Simulation summary

Compound, Space group, Functional, Remark, Result
PtLa4PS2, #10, PET-OMat-S (machine-learned potential), -, shear modulus (Hill average) 26.36 GPa; Young's modulus (Hill average) 70.45 GPa; Poisson's ratio (Hill average) 0.336; longitudinal speed of sound in a polycrystal 4.034 km/s; transverse speed of sound in a polycrystal 2.004 km/s; elastic Debye temperature 223.9 K
Ga3AgFe2, #123, MACE-MPA-0 (machine-learned potential), doubtful: it relaxed to a cell whose proportions differ from the given one's by over 8%, shear modulus (Hill average) 23.84 GPa; Young's modulus (Hill average) 66.44 GPa; elastic constant C11 114.9 GPa; elastic constant C12 94.18 GPa; elastic constant C13 98.76 GPa; elastic constant C33 124.2 GPa